{"compound": "the gas-phase dissociative ionization e⁻ + HCl → Cl⁺ + H + 2 e⁻", "method": "CCSD(T)//ωB97X-D3(BJ)", "remark": "not checked against measurements", "thermochemical threshold E_th(0 K) [eV]": 17.27}
{"compound": "AlN(10-10) slab with each top Al terminated by a single NH2 and each top N by a single H", "system": "surface N atom (bonded to 2 H and Al, and to Hf of the adsorbate; donating 2 H bonds to N; level with the adsorbate-free surface's top heavy atom) beside the adsorbed product of the step N-H* + N-Hf(NH2)3* → (N)2Hf(NH2)2* + NH3 (earlier: HfCl4 binds at N-H and loses Cl as HCl, then NH3 replaces the grafted group's Cl with NH2, releasing HCl (three times)), areal coverage of 1.08 per square nanometer", "method": "r2SCAN ΔSCF on r2SCAN+rVV10 geometries", "remark": "its lab check passed, but had no case like this; the product may have lower forms", "N 1s core-electron binding energy (CEBE) from the adsorbate-free substrate's vacuum level on a scale anchored to one measured line [eV]": 402.36, "N 1s CLS relative to the substrate component [eV]": 1.49, "initial-state component of the N 1s binding energy shift with respect to the substrate line [eV]": 0.61, "relaxation contribution to the N 1s chemical shift with respect to the substrate peak [eV]": 0.88}